Calculated properties

| formula | symmetry | functional | result | expt. |
|---|---|---|---|---|
| Cu22Si7 | Fm-3m | r2SCAN | density 7.35 g/cm³; energy above competing phases 80 meV/atom; cohesive energy 4.08 eV/atom; states at Fermi level 0.27 per eV per atom | - |
| barium aluminum phosphide Ba$_3$AlP$_3$ | Cmce | r2SCAN+rVV10 | density 4.17 g/cm³; energy above competing phases -35 meV/atom; cohesive energy 4.26 eV/atom | - |
| inverse spinel Ga$_2$MgO$_4$ | Imma | r2SCAN+rVV10 | density 5.39 g/cm³; energy above competing phases 6 meV/atom; cohesive energy 5.20 eV/atom | Ga2MgO4 (spinel, Fd-3m): density = 5.298 g/cm³ (X-ray density) |
| CrS$_3$Sb | Pnma | r2SCAN+rVV10 | density 4.41 g/cm³; energy above competing phases -22 meV/atom; cohesive energy 3.87 eV/atom | - |
| manganese iron germanide Mn$_4$FeGe | Cmmm | r2SCAN | density 7.22 g/cm³; energy above competing phases 26 meV/atom; cohesive energy 3.66 eV/atom; states at Fermi level 0.57 per eV per atom | - |
| zircon-type O$_4$ScV | - | r2SCAN+U | density 3.77 g/cm³; energy above competing phases -53 meV/atom | density = 3600 kg/m³ |
| potassium uranium oxide K$_2$UO$_4$ | I4/mmm | r2SCAN | density 5.08 g/cm³; energy above competing phases -65 meV/atom; cohesive energy 5.50 eV/atom | - |
| Ag2BiCuSe4 | I-4 | PBEsol | density 6.49 g/cm³; energy above competing phases 97 meV/atom; states at Fermi level 0.55 per eV per atom | - |
| CaNaO$_6$TaTi | P2$_1$ | r2SCAN | density 5.62 g/cm³; energy above competing phases 2 meV/atom; cohesive energy 6.46 eV/atom | - |
| Ga$_3$NO$_3$ | R$\bar{3}$m | PBEsol | density 6.25 g/cm³; energy above competing phases 37 meV/atom | - |
| cubic AsGa | - | r2SCAN | density 5.27 g/cm³; energy above competing phases -451 meV/atom; cohesive energy 3.30 eV/atom | density = 5.3161 g/cm³ (298 K, given as specific gravity), cohesive energy = 3.34 eV per atom (zincblende) |
| cadmium phosphide CdP$_2$ | P$\bar{3}$m1 | r2SCAN+D4 | density 4.45 g/cm³; energy above competing phases 303 meV/atom; states at Fermi level 0.16 per eV per atom | CdP2 (α, Pna21): density = 4.19 g/cm³ (single crystal, directly measured density) |
| SmScO3 | Pnma | HSE06 | density 6.39 g/cm³; energy above competing phases -8 meV/atom | - |
| intermetallic La$_6$TcCo | P2$_1$/m | r2SCAN+rVV10 | density 6.89 g/cm³; energy above competing phases 27 meV/atom; cohesive energy 4.63 eV/atom; states at Fermi level 0.83 per eV per atom | - |
| Bi2OTe2 | P4/nmm | vdW-DF-cx | density 8.22 g/cm³; energy above competing phases 99 meV/atom | - |
| Sc4TiN5 | I4/m | PBEsol | density 4.63 g/cm³; energy above competing phases 7 meV/atom; states at Fermi level 0.17 per eV per atom | - |